GGA-PBE run on gold aluminum sulfide AuAlS₃ in Cc, (010) slab, 16.9 Å thick finished: ionization potential = 6.1 eV
HSE06 run on CaMgTe2 in P3m1, (11-20) surface, 7.1 Å film finished: ionization potential = 5.8 eV
HSE06@PBE run on orthorhombic zinc silicon nitride in Pna2₁, (100) slab, 13.1 Å thick finished: ionization potential = 6.6 eV
LDA run on Pb₃S₂Se in P3̄m1, (112̄0) slab, 8.6 Å thick finished: ionization potential = 4.9 eV